Co<sub>6</sub>Ir (space group C2/m) by r2SCAN → ΔH<sub>f</sub> 0.0 eV atom⁻¹
La<sub>2</sub>Ge<sub>2</sub>AsN<sub>5</sub> (space group P2<sub>1</sub>2<sub>1</sub>2<sub>1</sub>), without spin polarization by r2SCAN → ρ 6.10 g/cm3, cohesive energy 4.95 eV atom⁻¹
BaMnSbSe<sub>4</sub> (space group Pnnm) by r2SCAN → ΔH<sub>f</sub> -1.0 eV atom⁻¹
Y3CuO5 (space group P63/mmc) by r2SCAN → net spin moment 0.0 Bohr magnetons per atom